DFT results

With DFT (PBEsol), we obtain for Al5BN6 in R3 (+1% biaxial strain parallel to (0001)) a length of lattice vector a of 5.297 Å, a lattice parameter c of 14.43 Å, a theoretical density of 3.266 g/cm^3, a mean nearest-neighbour (NN) spacing of 1.767 Å, a min. Al–1NN distance of 1.836 Å and a longest Al–X distance (X = first-shell neighbor) of 1.957 Å.

With r2SCAN meta-GGA, we obtain for ordered PbS0.5Se0.5 in P4/nmm an atomic volume of 28.1 Å^3/atom.

With DFT-LDA, we obtain for ordered Ga0.5Al0.5P0.5As0.5 in P3m1 (+1% biaxial strain parallel to (0001)) an atomic volume of 21.5 Å^3/atom.

Calculations on PbHgS2 in P-4m2 with DFT (PBE) yield a hole effective mass (harmonic mean over directions) of 1.036 m0.